Calculated properties

1. W_Mg-doped MgZnO2 (Pmc2_1, 3.12% of Mg sites, 6.6×10^20 cm^-3), long-range-ordered alloy, q = 0 dopant with periodic images, r2SCAN lattice of the undoped host, site point group m, no SOC: LAK on r2SCAN geometries (remark: the same calculation in HSE06 missed its lab check; another form is close in energy, and other methods may prefer it) calculated shift in band-gap energy when the undoped host is given as many electrons, balanced by a uniform positive background charge -0.004 eV, increase in the optical gap ΔE_g,opt (undoped host, equal electron density in jellium) 0.742 eV, electron effective mass from the plasma frequency (undoped host in jellium, same n) 0.440 mₑ, unscreened Drude plasma energy with the dopants replaced by jellium at the same free-electron density 1.44 eV
2. (101) surface of α-cristobalite SiO2 with 4.9 F/nm², etch step (*O)2SiF2 + Cl(g) → (*O)SiClF2 + *O• (Cl• breaking the Si-O back bond, from the Si side; once the site has reacted with 1 HF), cell area 1.63 nm²: HSE06-D3(BJ)//r2SCAN+rVV10 with a ωB97M-V cluster correction (remark: not checked against measurements; without the halogen atom's spin-orbit coupling) adsorption energy of the unreacted molecule (negative = exothermic) -0.16 eV, reaction energy from the separated reactants to the product 1.03 eV